crystal & space group & system & functional & remark & result \\
\hline
Co$_3$GeNaO$_8$ & No. 166 & element: O, hole: whole & r2SCAN, with a whole hole & may be 1 to 2 eV off in a magnet with no gap & O K-edge E$_0$ (first inflection, FCH) 530.1 eV; O K-edge first-peak energy with a full core hole 530.6 eV; energy of the strongest O K-edge peak (full core hole) 530.6 eV \\
Co$_2$GaSb & No. 4 & - & r2SCAN+rVV10 & - & computed energy gap 0.0 eV \\
O$_3$RbW & No. 221 & - & r²SCAN & - & shear modulus G 143 GPa; elastic modulus 353 GPa \\
O$_7$PbTi$_3$ & No. 11 & - & HSE & - & total magnetic moment per atom 0.0 μ_B/atom \\
C$_{14}$Cr$_3$CuTi$_{12}$ & No. 87 & NSP calculation & r²SCAN & - & heat of formation -0.6 eV atom⁻¹ \\
ReSi$_2$Ta$_5$ & No. 115 & - & r²SCAN & - & bulk modulus K 234 GPa \\
(10$\bar{1}$7)-oriented AuCa$_2$ClO$_2$ surface & No. 166 & - & r²SCAN & - & E$_{surf}$ 0.7 J m⁻² \\
PbLu15W7ReO48 & P1 & - & r2SCANh & - & heat of formation -3.1 eV atom⁻¹ \\